Calculated properties

derived from DFT (r2SCAN) run on chalcopyrite-type CuPN2 finished: band gap of the r2SCAN run from which G0W0 starts = 2.13 eV
r2SCAN+rVV10 run on AsP [R3m, No. 160] finished: net magnetic moment = 0.00 μB per atom
DFT (r2SCAN) run on Co13Ni2 [P-1], (001) surface finished: work function = 4.91 eV
DFT (r2SCAN) run on AlSiSe [R-3m] finished: net magnetic moment = 0.00 μB per atom